First-principles data

| formula | symmetry | case | functional | remark | result |
|---|---|---|---|---|---|
| hafnium oxide (HfO$_{2}$) | Pca2$_{1}$ | defect pair of nitrogen replacing oxygen and nitrogen replacing oxygen, ground-state configuration in each charge state | hybrid DFT (HSE06) | the supercell may bias an open shell's anisotropy; not checked against measurements | shift of the defect formation energy on -1.5% hydrostatic volume change, q = +3, Fermi level pinned at the valence band maximum 239 meV; shift of the defect formation energy on +1.5% hydrostatic volume change, q = +3, Fermi level pinned at the valence band maximum -261 meV; strain-induced shift in formation energy under -2% in-plane biaxial strain on (001), q = +3, E$_{F}$ = E$_{VBM}$ 524 meV; strain-induced shift in formation energy under +2% in-plane biaxial strain on (001), q = +3, E$_{F}$ = E$_{VBM}$ -616 meV; formation energy change ΔE$_{form}$ at the VBM for defect charge +3 (uniaxial stress ∥ [100], -1% strain) 135 meV; formation energy change ΔE$_{form}$ at the VBM for defect charge +3 (uniaxial stress ∥ [100], +1% strain) -142 meV |
| (101) α-cristobalite SiO$_{2}$ bearing 4.9 NH$_{2}$ groups per nm² | - | etch step (*O)3SiF + HF(g) + H2O(g) → (*O)2SiF2 + *OH + H2O(g) (HF breaking the Si-O back bond, with H2O as the proton's relay), cell area 1.63 nm² | HSE06-D3(BJ)//r²SCAN+rVV10 | the surface is metastable, as it has a lower form | calculated band gap of the thin slab before the reaction step, including surface states 5.93 eV; HOMO level of the slab before the etch step (E$_{vac}$ = 0) -6.62 eV; E$_{LUMO}$ − E$_{vac}$ of the slab before reaction -0.69 eV; calculated electronic gap of the thin product slab (surface states included, no gas-phase products present) 6.05 eV; highest occupied eigenvalue of the reacted slab, referenced to the vacuum level, with no gas-phase products present -6.83 eV; position of the slab's lowest empty electronic level after the step and loss of any gaseous product (vacuum level set to zero) -0.78 eV |
| a-Ga-Zn-O (cation ratio Ga:Zn = 1:1) | - | H atom (neighbours Zn at 1.62 Å (which has 3 O), Zn at 1.70 Å (3 O); nearest O at 2.59 and 2.84 Å) at an O vacancy holding one H (charge 0; as H on metal; the missing O was bonded to 1 Ga and 2 Zn; nearest metals Zn at 1.6 Å, Ga at 1.9 Å, Zn at 1.9 Å, Ga at 3.3 Å and Ga at 3.4 Å) | DFT (r2SCAN) | not checked against measurements; a learned potential made the glass; this form is never the stable one in HSE06 | ¹H isotropic hyperfine parameter a 168 MHz; smallest-magnitude eigenvalue of the ¹H hyperfine matrix 165 MHz; ¹H hyperfine coupling tensor principal component (intermediate in magnitude) 166 MHz; ¹H HFCC (largest-magnitude principal component) 174 MHz |
| step Mo(acac)3* → Mo(CH$_{3}$C(O)CC(CH$_{3}$)O)(acac)2* + H* on the (110) face of molybdenum precovered by 9.1 O atoms per nm² | - | 1.75 nm² cell, acac: acetylacetonate | harmonic transition-state theory on RPBE//rev-vdW-DF2 | the barrier may be too high, as the path starts above the reactants' lowest state; may be too fast, as any rise to the separated fragments isn't counted | log10(reaction probability per collision from the gas) at 300 °C, site blocking by the layer ignored -20.8 |
| reaction [CH3][N]1[SiH2]2[N]([CH3])[C]12[CH3]* → cyclo[C(CH3)(NCH3)N(CH3)SiH2]* on Ni/Si-terminated NiSi(010) (axes b < a < c) | - | - | RPBE//rev-vdW-DF2 | a bond is so stretched that an adsorbate may be little more than its pieces; further bonds break past the saddle; the top lies below the separated reactants or products | E$_{TS}$ − E$_{IS}$, with the adsorbed reactant as initial state 0.27 eV |
| elementary step CH$_{3}$CH(CH$_{3}$)OH* → CH$_{3}$CH(CH$_{2}$)OH* + H* on the Ru(0001) surface precovered by 1.9 chd nm⁻² | - | 1.59 nm² cell, chd: 1,3-cyclohexadiene | harmonic transition-state theory on r²SCAN+rVV10//rev-vdW-DF2 | the same calculation in rev-vdW-DF2 missed its lab check on clean surfaces' barriers; any barrier to entering the layer is left out; may be too fast, as any rise to the separated fragments isn't counted | log10(reaction probability per collision from the gas) at 300 °C, site blocking by the layer ignored -3.3 |
| HfZrO4 | Pc | N on O's site next to W on Hf's site, polar orthorhombic phase, Hf and Zr in alternate (001) planes, charge 0, spin 1/2, on the O site with 2 Hf and 1 Zr at a mean 2.11 Å, about C1 symmetry, nucleus: N with 1 W at 1.77 Å, 1 Hf at 2.26 Å and 1 Zr at 2.33 Å, part of the defect, 1.77 Å from the atom with the most spin | hybrid DFT (HSE06) | - | atomic p spin population ρ$_{p}$ (PAW sphere) -0.044 electrons |
| ordered AlSb$_{0.75}$As$_{0.25}$ | P-43m | gold replacing aluminum, ordered alloy | DD-RSH-CAM | - | max. stable charge state q 0.00 e; lowest charge state that is stable -2 e |
| hydrogenated amorphous silicon carbide (SiC:H) with 42% H (modelled as Si40C44H60) | - | reaction Si-CH3 + CH3OH → Si-OCH3 + CH4 of one molecule with one Si-CH3 bond, at one 1.85 Å bond picked for a low transition state, with the attacked Si bonded to 4 C, and the leaving C to 3 H and 1 Si at angles of 105°, 111° and 116° to the bond | rev-vdW-DF2 on r²SCAN+rVV10 geometries | not checked against measurements; the glass is a bond-switching model | pre-reaction complex (PRC) formation energy from the free gas molecule and the empty glass host 0.22 eV |
| polar orthorhombic (Pca21) ZrO2 with Eu on 6.25% of the cation sites and compensating vacancies on 1.56% of the O sites | - | stress-free, one quasi-random Zr30Eu2O63 cell, uniform polarization reversal with oxygen crossing the cation planes, through Pbcm | DFT (PBEsol) | the same calculation in r2SCAN+rVV10 missed its lab check; real films switch at far lower fields | homogeneous-switching coercive field from the path's steepest slope, forward 15.9 MV/cm; intrinsic coercive field from the maximum slope of the switching path, backward 14.6 MV/cm |
| polar o-HfO$_{2}$ co-doped on the cation sublattice with Al (6.25%) and Ta (6.25%) | - | Hf$_{28}$Al$_{2}$Ta$_{2}$O$_{64}$ SQS supercell, one configuration, matched to the polar phase's (001) plane at +2% biaxial strain, own lowest-energy orientation | DFT-LDA | not checked against measurements | smallest of the three pseudocubic lattice parameters 4.885 Å; median of the three pseudocubic lattice parameters 5.040 Å; longest pseudocubic axis 5.282 Å |
| bare WC(0001), ending in W | - | ordered monolayer of the carboxylic acid C19H38O2 (R-COOH → RCOO* + ½ H2, R = octadecyl) | r²SCAN+rVV10 on rev-vdW-DF2 geometries | this kind of calculation missed its lab check; at one density or more, a carboxylate has bent over, and binds through its carbon too | surface density that minimises the energy per adsorbed molecule (3.9, 4.55 and 5.47 compared) 5.47 molecules/nm² |
| α-Al2O3 | R-3c | Cl on O's site next to F on O's site, charge -1, spin 1/2, about C1 symmetry, nucleus: Cl with 4 Al at 2.20 to 2.43 Å and 1 F at 2.37 Å, part of the defect, 2.43 Å from the atom with the most spin | r²SCAN on HSE06 geometries | this charge is never the stable one; the isotropic part lacks core polarization; in a test radical the isotropic part was over 25% off the all-electron value | Fermi contact term for ³⁵Cl 20.8 MHz; ³⁵Cl dipolar hyperfine constant T (A∥ = a$_{iso}$ + 2T) 1.44 MHz |
| β-gallium oxide | C2/m | sodium replacing gallium, 6-fold O-coordinated Ga site, mean distance 2.00 Å, total magnetic moment 0 μB for q = 0 and 1 μB for q = -1 | hybrid DFT (HSE06) | a lower electronic state was found; one vibration describes it poorly; from an extrapolated curve; such barriers missed their lab check, and real ones can be far lower | classical electron capture barrier at charge 0 from the configuration coordinate diagram 0.21 eV; Marcus barrier for electron capture in charge state 0 0.02 eV |
| SnSSe (Se-Sn-S from the bottom) on SnS$_{2}$ bilayer in AbC AbC stacking | - | anion positions in capital letters, lowest plane first, strained to remove the lattice mismatch | rev-vdW-DF2 | not checked against measurements; sensitive to the choice of valence shells | vdW gap d$_{vdW}$ (atomic plane to atomic plane) 2.957 Å |
| germanium-I | - | defect pair of a substitutional indium dopant and a substitutional nitrogen dopant, at the measured lattice, charge -1, spin 1/2, about C3v symmetry, nucleus: Ge with 1 N at 2.06 Å and 3 Ge at 2.49 to 2.51 Å, with the most spin, mean of 3 alike | DD-PBE0 on HSE06 geometries | the cell is far too small for this state; sensitive to the k-mesh; the isotropic part lacks core polarization | isotropic ⁷³Ge hyperfine constant -55.7 MHz; anisotropic ⁷³Ge hyperfine coupling constant b (A∥ = a + 2b) -1.88 MHz |
| 2H-aluminum nitride | - | osmium replacing aluminum, total magnetization (μB): 0 for q = +1, 1 for q = 0 | HSE06 + one-dimensional multiphonon theory | from an extrapolated curve; other routes probably dominate; such values missed their lab check badly, and real capture can be far faster | direct multiphonon-emission cross section for conduction-band electron capture at 300 K, q = +1 6.8e-20 cm²; direct multiphonon-emission cross section for conduction-band electron capture at 150 K, q = +1 4.2e-20 cm²; direct multiphonon-emission cross section for conduction-band electron capture at 450 K, q = +1 2.2e-19 cm²; electron capture coefficient C$_{n}$ at 300 K by direct multiphonon capture, initial charge state +1 1.4e-12 cm³/s; local Arrhenius activation energy of the electron-capture cross-section σ$_{n}$ at about 300 K, trap charge +1 before capture 0.05 eV |
| gas-phase dissociation P(NEtMe)2(OH) → P(NEtMe)2 + OH | - | - | r²SCAN-D4//ωB97X-D3(BJ) | not checked against measurements | D_0 3.94 eV |
| rhodium (Rh) | Fm-3m | [1-12] step on the (110) surface, no reconstruction, monolayer-high, from the (13 11 -1) vicinal surface with 13.1 Å wide terraces | LDA on rescaled PBEsol geometries | rough, as it depends on the slab's thickness; such dipoles came out smaller than the few measured ones | step-edge dipole p$_{step}$ per unit cell along the step (positive if the work function drops) 0.003 D |
| m-zirconia | - | defect pair of gallium replacing zirconium and niobium replacing zirconium, charge +1, spin 1/2, about C1 symmetry, nucleus: Nb with 7 O at 1.93 to 2.31 Å, part of the defect, 4.1 Å from the atom with the most spin | PBEsol on HSE06 geometries | transition-metal guests' couplings missed their lab check; a lower, rearranged state exists | ⁹³Nb Fermi contact hyperfine coupling a$_{iso}$ -0.22 MHz; dipolar ⁹³Nb hyperfine coupling T (A∥ = A$_{iso}$ + 2T) 0.29 MHz |
| interstitial O near the interface of HfO2/SiO2 on Si(110) | - | 3.3 Å into the Si from interface 1, the upper (110) face of Si against SiO2, bonded to 2 Si at charge 0 | HISS | one site in one model; shallow levels aren't counted | charge state stable for all Fermi levels in the Si band gap 0.00 e |
| otherwise pristine 2×1-reconstructed silicon (001) surface | - | band of the bend of SiH bonded to three Si (2 modes per cell) at the reacting site before the step Br* + H* → HBr(g) (at the two atoms of one dimer (Si-Br and Si-H)), 2.4 nm² surface cell | rev-vdW-DF2 | not checked against measurements | integrated IR absorption intensity per cell, polarised along the surface normal 0.0 km/mol |
| zinc-blende Si$_{0.5}$Ge$_{0.5}$ | - | defect pair of tin replacing germanium and the silicon vacancy, an ordered alloy, charge -1, spin 1/2, about Cs symmetry, nucleus: Ge with 3 Si at 2.40 to 2.46 Å and 1 Sn at 2.94 Å, 3.75 Å from the atom with the most spin | DD-PBE0 on HSE06 geometries | sensitive to the k-mesh; rough, as it's sensitive to the k-mesh; the isotropic part lacks core polarization | isotropic ⁷³Ge hyperfine constant 20.5 MHz; anisotropic ⁷³Ge hyperfine coupling constant b (A∥ = a + 2b) 1.04 MHz |
| amorphous phase of InGaZnO$_{4}$ (3 K/ps quench) | - | Zn atom (bonded to 4 O; 2.91 Å from the defect) (the lower in coupling of 2 such) at an O vacancy with one H 3.6 Å away (charge -1; as H on metal; the missing O was bonded to 2 In and 1 Zn; the metals nearest to the vacant site are Zn at 1.4 Å, Ga at 1.5 Å, In at 2.4 Å, Zn at 2.9 Å and Zn at 3.5 Å) | HSE06 on r²SCAN geometries | such values missed their lab check; a learned potential made the glass; metals trap two of the electrons, and in HSE06 such forms are almost never as stable as charge +1 | electric quadrupole interaction constant C_Q(⁶⁷Zn) 28.0 MHz |
| P-4m2 phase of GaAlAs$_{2}$ with selenium substituted for 3.12% of its arsenic atoms (6.8×10²⁰ dopants per cm³) | - | long-range-ordered alloy, regularly spaced neutral dopants, constrained to the pristine r2SCAN cell, no SO coupling | TASK on r²SCAN geometries | not checked against measurements; the sampled k-points may miss some valleys | Fermi energy above the conduction band edge for jellium doping of the pure host to the same electron density 0.459 eV |
| free-standing ZrO$_{2}$ slab (parent phase: polar orthorhombic Pca21, orientation: (001), cation layers: 6) | - | polar axis ∥ c, 1×2 cell (53 Å²), per cell: 2 OH⁻ added on the (+) face, as many H⁺ on the (−) face, 1 mid-film Zr replaced by Ca, 1 O vacancy | r²SCAN+rVV10 | not checked against measurements | average effective coordination number of Ca 6.0; average Ca bond length 2.303 Å; average Bader charge on the calcium atoms 1.58 e; minimum Ca–oxygen vacancy separation 3.17 Å; mean change in the vectors of bonds distant from the dopant sites 0.13 Å |
| the reaction CH2CH(O)CCH* + O* → CHCCH(CH)O* + OH* on Ir(100) | - | - | RPBE//rev-vdW-DF2 | not checked against measurements | reaction energy for separately adsorbed reactants and products -0.19 eV |
| NH$_{2}$/NH-terminated amorphous Si$_{3}$N$_{4}$ (4.3 NH$_{2}$/nm², 4.3 NH/nm²) | - | band of the symmetric N-H stretch of weakly hydrogen-bonded NH2 bonded to Si (one mode per cell) at the reacting site after the step N-H* + Hf(NMe2)4 → N-Hf(NMe2)3* + HNMe2, 1.2 nm² surface cell | DFT (PBEsol) | such values missed their lab check in r2SCAN+rVV10; one small patch, and a learned potential made the glass; the product may have lower forms | vibrational frequency in the harmonic approximation 3341 cm-1 |
| the reaction Al(CH3CH(CH2)CH3)2(CH3O)* → Al(CH3CH(CH2)CH3)2* + CH3O* on Al-terminated D023-ZrAl3(110) | - | - | harmonic transition-state theory on rev-vdW-DF2 | this method missed its lab check on barriers | log₁₀ of the forward rate constant k$_{f}$ (s⁻¹) at 200 °C 5.8; log₁₀ of the forward rate constant k$_{f}$ (s⁻¹) at 300 °C 7.1; log₁₀ of the forward rate constant k$_{f}$ (s⁻¹) at 400 °C 8.1; log10(k$_{rev}$/s⁻¹) at 300 °C, per site at unit coverages 6.9; common logarithm of the reaction probability per molecule striking the surface from the gas at 300 °C 0.0 |
| c-boron nitride | - | defect pair of silicon replacing boron and silicon replacing boron, charge +1, spin 1/2, about C2v symmetry, nucleus: N with 2 B at 1.52 Å and 2 Si at 1.71 Å, 1.71 Å from the atom with the most spin | PBEsol on HSE06 geometries | - | ¹⁴N isotropic hyperfine coupling constant 33.5 MHz; dipolar hyperfine coupling T of ¹⁴N (A∥ = A$_{iso}$ + 2T) 3.63 MHz; C$_{Q}$(¹⁴N) -1.01 MHz; ∫(ρ↑ − ρ↓) dV over the atom's Voronoi cell 0.078 electrons |
| gas-phase oxidative addition Rh(MeCp) + CH4 → RhH(MeCp)(CH3) | - | - | transition-state theory with Eckart tunneling on ωB97M-V//ωB97X-D3(BJ) | this method missed its lab check on rates; needs a change of spin, so may be far slower; may be far slower at low pressure | decadic logarithm of the fraction of reactive collisions for the singlet pathway in the infinite-pressure limit at 100 °C -5.9; decadic logarithm of the fraction of reactive collisions for the singlet pathway in the infinite-pressure limit at 200 °C -5.6; decadic logarithm of the fraction of reactive collisions for the singlet pathway in the infinite-pressure limit at 300 °C -5.3; decadic logarithm of the fraction of reactive collisions for the singlet pathway in the infinite-pressure limit at 400 °C -5.1 |
| gas-phase dissociative electron attachment e⁻ + Hf(NMe2)3(NSi2H6) → Hf(NMe2)2(NSi2H6) + NMe2⁻ | - | - | PBE0-D3(BJ)//ωB97X-D3(BJ) | not checked against measurements | E$_{th}$ (thermochemical, 0 K) 3.59 eV |